DFT results

Q: What does SevenNet-0+D3(BJ) (machine-learned potential) give for InAlO3 (R3)?
A: The aggregate shear-wave velocity V_S is 3.565 km s⁻¹ and the Debye temperature Θ_D from the average sound velocity is 540.5 K.